DFT results

| formula | system | functional | remark | result |
|---|---|---|---|---|
| pristine (0001) facet of Ru | ordered monolayer of the sulfonic acid C12H26O3S (R-SO3H → RSO3* + ½ H2, R = dodecyl), molecular coverage 4.54 nm⁻², 2 per periodic cell | BEEF-vdW on rev-vdW-DF2 geometries | not checked against measurements | average reaction energy per adsorbate (uncoated surface and gas as reference, negative = favourable) -1.99 eV; bare-surface work function Φ0 5.23 eV |
| pristine (111) facet of Cu | ordered monolayer of the thiol C8H18S (R-SH → RS* + ½ H2, R = octyl), molecular coverage 4.55 nm⁻², 1 per periodic cell | rev-vdW-DF2 | not checked against measurements; without the metal adatoms that real thiolates bind | average reaction energy per adsorbate (uncoated surface and gas as reference, negative = favourable) -1.71 eV; area-normalized reaction energy with respect to the uncoated substrate and the vapor (negative values favorable) -7.8 eV/nm² |
| bare α-Al2O3(0001) | ordered monolayer of the alcohol C10H5F17O (R-OH → RO* + H*, R = 1H,1H,2H,2H-perfluorodecyl, H* on a surface anion), 2.56 molecules per nm², 1 per cell | rev-vdW-DF2 | not checked against measurements | average reaction energy per adsorbate (uncoated surface and gas as reference, negative = favourable) -2.51 eV; area-normalized reaction energy with respect to the uncoated substrate and the vapor (negative values favorable) -6.4 eV/nm² |
| pristine (110) facet of Mo | ordered monolayer of the thiol C12H10S (R-SH → RS* + ½ H2, R = biphenyl-4-yl), molecular coverage 4.77 nm⁻², 2 per periodic cell | rev-vdW-DF2 | not checked against measurements | average reaction energy per adsorbate (uncoated surface and gas as reference, negative = favourable) -3.19 eV; area-normalized reaction energy with respect to the uncoated substrate and the vapor (negative values favorable) -15.2 eV/nm²; bare-surface work function Φ0 4.83 eV |
| bare TiN(100) | ordered monolayer of the carboxylic acid C11H5F17O2 (R-COOH → RCOO* + ½ H2, R = 1H,1H,2H,2H-perfluorodecyl), 2.8 molecules per nm², 1 per cell | r2SCAN+rVV10 on rev-vdW-DF2 geometries | not checked against measurements | average reaction energy per adsorbate (uncoated surface and gas as reference, negative = favourable) -3.21 eV; bare-surface work function Φ0 2.80 eV |
| pristine (-111) facet of monoclinic-phase HfO2 | ordered monolayer of the sulfonic acid C4H10O3S (R-SO3H → RSO3* + H*, R = butyl, H* on a surface anion), molecular coverage 4.58 nm⁻², 2 per periodic cell | r2SCAN+rVV10 on rev-vdW-DF2 geometries | not checked against measurements | average reaction energy per adsorbate (uncoated surface and gas as reference, negative = favourable) -2.91 eV |
| clean (101) facet of anatase-phase TiO2 | ordered monolayer of the phosphonic acid C12H27O3P (R-PO(OH)2 → RPO3H* + H*, R = dodecyl, H* on a surface anion), molecular coverage 2.58 nm⁻², 1 per periodic cell | r2SCAN+rVV10 on rev-vdW-DF2 geometries | not checked against measurements | average reaction energy per adsorbate (uncoated surface and gas as reference, negative = favourable) -3.42 eV |